Relaxed structures from a DFT study of Co(Me-amd)2 adsorbed on Co/Si-terminated CoSi(100) precovered with 2.6 Me-amd per nm²

They can include metastable forms and reference structures, such as a clean host or a free molecule. Learned potentials proposed many of the starting structures, and made any amorphous part.

A slab (C24Co65H54N12Si64, net moment 1.9 μB), relaxed in rev-vdW-DF2 with the first 64 atoms held:
219
Lattice="12.4992 0 0 0 12.4992 0 0 0 30" pbc="T T F"
Co 0 2.219 6
Co 6.25 2.219 6
Co 3.125 5.344 6
Co 9.374 5.344 6
Co 0 8.469 6
Co 6.25 8.469 6
Co 3.125 11.594 6
Co 9.374 11.594 6
Si 0.983 0 6.055
Si 7.232 0 6.055
Si 4.107 3.125 6.055
Si 10.357 3.125 6.055
Si 0.983 6.25 6.055
Si 7.232 6.25 6.055
Si 4.107 9.374 6.055
Si 10.357 9.374 6.055
Si 4.687 0.58 6.874
Si 10.937 0.58 6.874
Co 2.468 1.562 6.929
Co 8.718 1.562 6.929
Si 1.562 3.704 6.874
Si 7.812 3.704 6.874
Co 5.593 4.687 6.929
Co 11.842 4.687 6.929
Si 4.687 6.829 6.874
Si 10.937 6.829 6.874
Co 2.468 7.812 6.929
Co 8.718 7.812 6.929
Si 1.562 9.954 6.874
Si 7.812 9.954 6.874
Co 5.593 10.937 6.929
Co 11.842 10.937 6.929
Co 4.687 2.468 8.21
Co 10.937 2.468 8.21
Co 1.562 5.593 8.21
Co 7.812 5.593 8.21
Co 4.687 8.718 8.21
Co 10.937 8.718 8.21
Co 1.562 11.842 8.21
Co 7.812 11.842 8.21
Si 0.58 1.562 8.264
Si 6.829 1.562 8.264
Si 3.704 4.687 8.264
Si 9.954 4.687 8.264
Si 0.58 7.812 8.264
Si 6.829 7.812 8.264
Si 3.704 10.937 8.264
Si 9.954 10.937 8.264
Co 5.344 0 9.139
Co 11.594 0 9.139
Si 3.125 0.983 9.084
Si 9.374 0.983 9.084
Co 2.219 3.125 9.139
Co 8.469 3.125 9.139
Si 0 4.107 9.084
Si 6.25 4.107 9.084
Co 5.344 6.25 9.139
Co 11.594 6.25 9.139
Si 3.125 7.232 9.084
Si 9.374 7.232 9.084
Co 2.219 9.374 9.139
Co 8.469 9.374 9.139
Si 0 10.357 9.084
Si 6.25 10.357 9.084
Co 6.261 2.222 10.409
Co 12.494 2.224 10.443
Co 3.148 5.362 10.43
Co 9.386 5.366 10.376
Co 6.248 8.448 10.427
Co 0.041 8.483 10.42
Co 3.124 11.59 10.432
Co 9.391 11.574 10.428
Si 0.99 0.011 10.502
Si 4.102 3.129 10.48
Si 10.347 3.166 10.531
Si 7.226 6.228 10.52
Si 1.006 6.266 10.486
Si 4.105 9.348 10.516
Si 10.378 9.355 10.461
Si 7.218 12.477 10.477
Si 7.84 3.711 11.249
Si 4.662 0.542 11.289
Si 10.935 0.569 11.347
Co 8.732 1.5 11.286
Si 1.594 3.703 11.305
Co 5.611 4.653 11.339
Co 11.873 4.707 11.283
Si 10.949 6.772 11.33
Co 8.716 7.792 11.326
Si 1.606 9.941 11.341
Si 7.8 9.908 11.292
Co 5.589 10.872 11.318
Co 11.855 10.956 11.333
Co 2.458 1.556 11.353
Si 4.706 6.795 11.361
Co 2.501 7.798 11.369
Co 4.695 2.444 12.553
Co 10.953 2.48 12.634
Co 7.897 5.532 12.648
Co 1.622 5.62 12.602
Co 11.011 8.693 12.56
Co 7.779 11.749 12.564
Co 1.591 11.863 12.637
Co 4.734 8.707 12.654
Si 10.009 10.831 12.703
Si 0.564 1.487 12.843
Si 6.823 1.53 12.752
Si 0.63 7.754 12.824
Si 6.85 7.802 12.802
Si 3.724 4.671 12.865
Si 3.704 10.916 12.864
Co 8.462 3.044 13.263
Si 0.027 4.065 13.328
Co 5.348 12.422 13.346
Si 9.452 7.145 13.381
Si 0.071 10.288 13.42
Si 9.371 0.98 13.465
Co 2.144 3.056 13.501
Si 6.301 3.907 13.518
Co 5.471 6.078 13.492
Co 8.511 9.281 13.52
Co 11.587 6.164 13.563
Co 2.213 9.252 13.557
Si 6.321 10.278 13.645
Si 3.27 1.026 13.673
Si 9.95 4.619 13.737
Si 3.303 7.167 13.731
Co 11.539 12.353 13.718
Co 9.117 11.601 14.6
H 1.136 0.688 15.318
H 5.957 1.639 15.336
N 6.137 5.964 15.335
N 2.137 3.143 15.44
N 6.155 3.698 15.35
H 6.29 7.999 15.367
H 10.616 9.138 15.403
N 8.611 9.68 15.442
N 3.378 1.224 15.55
N 11.516 6.308 15.522
H 0.161 8.04 15.53
N 2.197 9.226 15.494
H 1.739 11.239 15.545
H 4.535 12.052 15.543
H 8.902 2.83 15.551
N 10.036 4.56 15.597
H 1.2 5.007 15.618
N 3.083 7.106 15.6
H 4.275 10.074 15.644
N 6.344 10.135 15.554
N 11.67 0.175 15.695
H 3.696 5.117 15.752
H 0.155 3.617 15.914
C 6.215 2.438 16.045
C 6.336 4.849 16.013
C 6.578 7.158 15.991
C 0.435 0.706 16.15
C 1.176 4.016 16.085
H 7.679 7.173 16.11
C 9.81 9.212 16.141
C 2.795 2.265 16.176
C 10.817 5.455 16.244
C 12.309 7.284 16.237
C 2.61 8.208 16.225
C 7.501 9.856 16.179
C 1.6 10.357 16.175
C 4.058 0.2 16.297
C 9.581 3.35 16.253
C 5.125 9.969 16.323
H 0.507 10.224 16.304
N 9.47 12.34 16.325
H 7.213 2.226 16.443
H 10.418 2.657 16.446
C 3.474 5.965 16.411
H 0.319 1.746 16.488
C 10.723 0.174 16.633
H 9.636 8.206 16.566
H 0.691 6.799 16.686
H 5.071 8.964 16.762
H 7.44 12.444 16.786
H 5.495 2.422 16.877
H 10.136 9.902 16.938
H 3.367 12.094 16.904
H 0.879 0.139 16.989
H 4.86 0.57 16.955
H 4.362 6.179 17.023
H 6.12 7.27 16.992
H 2.665 5.67 17.095
H 11.758 7.787 17.051
H 5.037 10.697 17.145
H 9.037 3.534 17.191
H 1.312 4.113 17.174
H 2.039 10.556 17.167
C 8.408 0.133 17.271
C 6.776 4.874 17.454
H 7.741 5.397 17.548
H 8.418 1.188 17.597
C 2.882 2.388 17.683
C 2.558 8.278 17.738
C 7.525 9.67 17.676
C 10.879 5.481 17.752
H 6.884 3.867 17.87
H 7.309 8.624 17.941
H 3.128 3.419 17.975
C 11.082 0.528 18.065
H 3.648 1.726 18.1
H 6.054 5.425 18.08
H 11.922 5.504 18.103
H 10.393 6.391 18.143
H 1.538 8.501 18.085
H 3.204 9.089 18.11
H 8.51 9.907 18.088
H 11.414 1.575 18.161
H 1.926 2.124 18.163
H 10.386 4.614 18.201
H 2.884 7.351 18.215
H 6.777 10.297 18.175
H 8.45 12.019 18.188
H 11.918 12.401 18.412
H 10.241 0.378 18.749

A slab (C24Co65H54N12Si64, net moment 1 μB), relaxed in rev-vdW-DF2 with the first 64 atoms held:
219
Lattice="12.4992 0 0 0 12.4992 0 0 0 32.5" pbc="T T F"
Co 0 2.219 6
Co 6.25 2.219 6
Co 3.125 5.344 6
Co 9.374 5.344 6
Co 0 8.469 6
Co 6.25 8.469 6
Co 3.125 11.594 6
Co 9.374 11.594 6
Si 0.983 0 6.055
Si 7.232 0 6.055
Si 4.107 3.125 6.055
Si 10.357 3.125 6.055
Si 0.983 6.25 6.055
Si 7.232 6.25 6.055
Si 4.107 9.374 6.055
Si 10.357 9.374 6.055
Si 4.687 0.58 6.874
Si 10.937 0.58 6.874
Co 2.468 1.562 6.929
Co 8.718 1.562 6.929
Si 1.562 3.704 6.874
Si 7.812 3.704 6.874
Co 5.593 4.687 6.929
Co 11.842 4.687 6.929
Si 4.687 6.829 6.874
Si 10.937 6.829 6.874
Co 2.468 7.812 6.929
Co 8.718 7.812 6.929
Si 1.562 9.954 6.874
Si 7.812 9.954 6.874
Co 5.593 10.937 6.929
Co 11.842 10.937 6.929
Co 4.687 2.468 8.21
Co 10.937 2.468 8.21
Co 1.562 5.593 8.21
Co 7.812 5.593 8.21
Co 4.687 8.718 8.21
Co 10.937 8.718 8.21
Co 1.562 11.842 8.21
Co 7.812 11.842 8.21
Si 0.58 1.562 8.264
Si 6.829 1.562 8.264
Si 3.704 4.687 8.264
Si 9.954 4.687 8.264
Si 0.58 7.812 8.264
Si 6.829 7.812 8.264
Si 3.704 10.937 8.264
Si 9.954 10.937 8.264
Co 5.344 0 9.139
Co 11.594 0 9.139
Si 3.125 0.983 9.084
Si 9.374 0.983 9.084
Co 2.219 3.125 9.139
Co 8.469 3.125 9.139
Si 0 4.107 9.084
Si 6.25 4.107 9.084
Co 5.344 6.25 9.139
Co 11.594 6.25 9.139
Si 3.125 7.232 9.084
Si 9.374 7.232 9.084
Co 2.219 9.374 9.139
Co 8.469 9.374 9.139
Si 0 10.357 9.084
Si 6.25 10.357 9.084
Co 0.019 2.229 10.428
Co 6.257 2.23 10.428
Co 3.137 5.335 10.428
Co 9.394 5.351 10.425
Co 0.014 8.473 10.425
Co 6.266 8.454 10.422
Co 3.139 11.604 10.42
Co 9.387 11.589 10.423
Si 0.985 0 10.491
Si 4.109 3.131 10.501
Si 10.366 3.136 10.487
Si 0.979 6.226 10.491
Si 7.237 6.237 10.504
Si 4.112 9.368 10.474
Si 10.36 9.372 10.494
Si 7.23 12.492 10.486
Si 4.704 0.569 11.298
Si 10.966 0.559 11.323
Co 8.728 1.534 11.273
Co 2.473 1.553 11.346
Si 1.571 3.67 11.348
Si 7.813 3.701 11.294
Si 4.719 6.791 11.316
Si 10.959 6.822 11.325
Co 2.472 7.776 11.287
Co 8.738 7.766 11.335
Si 1.568 9.94 11.296
Si 7.813 9.941 11.286
Co 5.607 10.902 11.295
Co 11.848 10.931 11.339
Co 5.609 4.666 11.364
Co 11.855 4.681 11.362
Co 4.73 2.47 12.617
Co 10.989 2.484 12.581
Co 1.587 5.557 12.613
Co 7.869 5.594 12.626
Co 4.73 8.713 12.574
Co 10.96 8.741 12.598
Co 1.587 11.823 12.599
Co 7.857 11.874 12.609
Si 0.566 1.485 12.83
Si 6.852 1.584 12.836
Si 3.704 4.592 12.839
Si 6.83 7.745 12.816
Si 0.584 7.818 12.791
Si 3.741 10.898 12.836
Si 9.974 10.895 12.83
Si 10.002 4.713 12.852
Co 8.52 3.076 13.344
Si 3.23 0.864 13.438
Si 9.442 0.956 13.372
Si 3.185 7.133 13.367
Co 2.271 9.26 13.385
Co 8.43 9.33 13.355
Si 6.337 10.302 13.446
Co 5.351 12.434 13.394
Co 5.306 6.127 13.543
Co 11.646 6.197 13.503
Co 2.201 2.956 13.579
Si 0.054 4.018 13.649
Si 9.5 7.174 13.589
Si 0.121 10.29 13.588
Co 11.527 12.372 13.581
Si 6.392 4.058 13.656
H 2.02 9.011 15.221
N 12.291 3.58 15.448
H 10.304 4.232 15.436
N 11.714 6.623 15.402
N 9.467 7.17 15.432
N 0.357 10.309 15.43
H 7.271 2.153 15.521
N 2.015 2.954 15.501
N 6.207 3.943 15.504
H 1.218 6.024 15.482
N 5.308 6.074 15.489
N 11.415 12.1 15.547
H 7.398 7.291 15.554
H 4.81 8.102 15.604
H 4.073 2.728 15.702
H 10.029 1.148 15.806
H 2.42 10.682 15.833
C 1.673 9.87 15.873
C 0.863 3.124 16.133
C 11.032 3.816 16.145
C 0.476 6.499 16.135
C 10.662 7.076 16.065
C 6.791 2.829 16.245
C 5.692 5.005 16.17
C 4.788 7.211 16.246
C 8.266 7.497 16.191
C 12.138 11.187 16.172
C 3.172 2.554 16.297
C 10.395 0.271 16.352
H 0.872 7.481 16.438
H 3.14 1.474 16.548
H 10.606 2.885 16.546
H 8.226 8.561 16.494
H 9.528 12.105 16.527
H 3.736 7.045 16.556
H 6.034 2.243 16.796
H 1.677 9.434 16.888
H 7.568 3.166 16.954
H 11.144 4.531 16.977
H 0.366 5.883 17.047
H 8.183 6.869 17.095
H 3.252 3.13 17.236
H 5.383 7.424 17.151
H 10.777 0.609 17.33
C 10.737 7.5 17.511
C 0.744 2.815 17.605
C 5.57 4.958 17.674
H 10.095 8.374 17.687
C 12.13 11.055 17.676
H 11.759 7.759 17.804
H 1.297 1.897 17.851
H 12.202 2.685 17.913
H 4.604 5.375 17.992
H 0.261 10.225 18.011
H 11.106 10.868 18.035
H 5.646 3.938 18.06
H 1.175 3.627 18.216
H 6.357 5.561 18.159
H 10.386 6.696 18.183
H 12.484 11.976 18.168
H 6.642 8.22 19.245
H 8.314 8.789 19.443
H 6.955 9.941 19.558
H 4.114 8.088 19.708
C 7.28 8.913 19.813
H 3.875 6.384 20.16
C 3.677 7.428 20.472
H 2.582 7.58 20.453
H 9.975 8.996 21.111
N 7.168 8.633 21.22
H 9.293 10.598 21.438
N 4.249 7.735 21.754
C 9.418 9.586 21.855
C 8.083 8.965 22.136
H 1.669 7.025 22.42
Co 5.897 8.2 22.551
H 10.026 9.663 22.763
C 3.726 7.387 22.934
H 2.535 5.601 23.026
C 2.418 6.69 23.15
N 7.56 8.663 23.328
N 4.616 7.735 23.868
H 2.03 6.87 24.16
H 9.24 8.685 24.622
C 8.165 8.935 24.605
H 8.059 9.994 24.909
C 4.509 7.444 25.272
H 7.676 8.322 25.374
H 4.834 6.414 25.516
H 3.479 7.568 25.649
H 5.15 8.133 25.838

A slab (C16Co64H36N8Si64), relaxed in rev-vdW-DF2 with the first 64 atoms held:
188
Lattice="12.4992 0 0 0 12.4992 0 0 0 30" pbc="T T F"
Co 0 2.219 6
Co 6.25 2.219 6
Co 3.125 5.344 6
Co 9.374 5.344 6
Co 0 8.469 6
Co 6.25 8.469 6
Co 3.125 11.594 6
Co 9.374 11.594 6
Si 0.983 0 6.055
Si 7.232 0 6.055
Si 4.107 3.125 6.055
Si 10.357 3.125 6.055
Si 0.983 6.25 6.055
Si 7.232 6.25 6.055
Si 4.107 9.374 6.055
Si 10.357 9.374 6.055
Si 4.687 0.58 6.874
Si 10.937 0.58 6.874
Co 2.468 1.562 6.929
Co 8.718 1.562 6.929
Si 1.562 3.704 6.874
Si 7.812 3.704 6.874
Co 5.593 4.687 6.929
Co 11.842 4.687 6.929
Si 4.687 6.829 6.874
Si 10.937 6.829 6.874
Co 2.468 7.812 6.929
Co 8.718 7.812 6.929
Si 1.562 9.954 6.874
Si 7.812 9.954 6.874
Co 5.593 10.937 6.929
Co 11.842 10.937 6.929
Co 4.687 2.468 8.21
Co 10.937 2.468 8.21
Co 1.562 5.593 8.21
Co 7.812 5.593 8.21
Co 4.687 8.718 8.21
Co 10.937 8.718 8.21
Co 1.562 11.842 8.21
Co 7.812 11.842 8.21
Si 0.58 1.562 8.264
Si 6.829 1.562 8.264
Si 3.704 4.687 8.264
Si 9.954 4.687 8.264
Si 0.58 7.812 8.264
Si 6.829 7.812 8.264
Si 3.704 10.937 8.264
Si 9.954 10.937 8.264
Co 5.344 0 9.139
Co 11.594 0 9.139
Si 3.125 0.983 9.084
Si 9.374 0.983 9.084
Co 2.219 3.125 9.139
Co 8.469 3.125 9.139
Si 0 4.107 9.084
Si 6.25 4.107 9.084
Co 5.344 6.25 9.139
Co 11.594 6.25 9.139
Si 3.125 7.232 9.084
Si 9.374 7.232 9.084
Co 2.219 9.374 9.139
Co 8.469 9.374 9.139
Si 0 10.357 9.084
Si 6.25 10.357 9.084
Co 0.003 2.24 10.441
Co 6.265 2.231 10.427
Co 3.148 5.351 10.43
Co 9.383 5.351 10.378
Co 0.016 8.466 10.425
Co 6.251 8.452 10.422
Co 3.135 11.598 10.426
Co 9.386 11.586 10.418
Si 0.989 0.015 10.484
Si 4.114 3.13 10.502
Si 10.345 3.171 10.543
Si 7.223 6.209 10.523
Si 0.999 6.257 10.485
Si 4.1 9.352 10.491
Si 10.362 9.356 10.481
Si 7.227 12.487 10.483
Si 4.696 0.561 11.293
Si 10.939 0.584 11.293
Co 8.734 1.504 11.298
Co 2.475 1.564 11.342
Si 1.604 3.697 11.329
Si 7.845 3.698 11.289
Co 11.879 4.708 11.302
Si 4.693 6.796 11.344
Si 10.934 6.774 11.345
Co 8.723 7.748 11.295
Si 1.582 9.946 11.323
Si 7.825 9.919 11.286
Co 5.605 10.88 11.301
Co 11.846 10.919 11.284
Co 5.613 4.66 11.376
Co 2.477 7.801 11.358
Co 4.709 2.447 12.607
Co 10.981 2.516 12.648
Co 1.621 5.609 12.601
Co 4.697 8.71 12.609
Co 10.983 8.724 12.595
Co 7.863 11.823 12.585
Co 1.593 11.887 12.595
Co 7.896 5.528 12.671
Si 0.601 1.538 12.824
Si 6.825 1.541 12.836
Si 0.615 7.779 12.81
Si 6.837 7.763 12.783
Si 3.691 10.916 12.789
Si 9.983 10.895 12.85
Si 3.718 4.637 12.868
Co 8.481 3.01 13.311
Si 9.474 0.894 13.432
Si 0.06 4.092 13.374
Si 9.437 7.161 13.404
Co 8.465 9.278 13.395
Si 6.357 10.24 13.426
Si 0.059 10.341 13.396
Co 5.391 12.368 13.357
Co 11.578 12.451 13.397
Co 5.401 6.155 13.495
Co 2.189 9.315 13.533
Si 3.257 0.928 13.569
Co 2.154 3.005 13.599
Si 6.321 4.004 13.625
Co 11.596 6.179 13.565
Si 9.981 4.604 13.747
Si 3.209 7.188 13.662
H 5.263 12.482 15.324
N 3.309 0.784 15.406
N 5.818 6.258 15.396
H 5.979 1.916 15.49
N 1.931 2.617 15.541
N 6.122 3.975 15.468
H 3.071 5.006 15.494
N 11.46 6.41 15.502
N 2.875 7.086 15.493
H 0.131 8.134 15.472
H 5.405 8.306 15.472
N 2.251 9.312 15.478
H 8.969 2.825 15.612
N 10.085 4.575 15.605
H 1.719 11.334 15.595
H 0.616 4.229 15.84
H 4.037 11.344 15.946
C 4.329 12.404 15.95
C 2.533 1.6 16.148
C 6.101 5.175 16.098
C 5.942 7.55 16.06
C 11.902 7.647 16.126
H 7 7.873 16.113
H 12.426 2.636 16.235
C 6.038 2.734 16.218
C 10.735 5.579 16.233
C 2.925 5.822 16.214
C 2.552 8.216 16.16
C 1.719 10.444 16.233
C 0.844 3.254 16.287
C 9.463 3.49 16.345
H 11.057 8.35 16.263
H 0.668 10.256 16.533
H 1.974 5.641 16.739
H 5.127 2.707 16.841
H 6.915 2.542 16.861
H 10.204 2.88 16.894
H 3.746 5.776 16.946
H 4.649 0.202 16.961
H 8.694 3.841 17.048
H 5.529 7.543 17.084
H 12.372 7.47 17.108
H 2.295 10.663 17.147
H 1.09 3.422 17.349
C 2.301 1.293 17.607
C 6.435 5.262 17.568
C 10.595 5.774 17.722
H 7.306 5.921 17.716
C 2.553 8.233 17.671
H 1.235 1.068 17.774
H 2.878 0.422 17.933
H 10.082 6.726 17.935
H 6.663 4.282 17.997
H 3.319 8.94 18.03
H 5.606 5.698 18.148
H 2.772 7.252 18.101
H 1.588 8.578 18.069
H 10.028 4.965 18.191
H 11.582 5.826 18.207
H 2.561 2.146 18.252
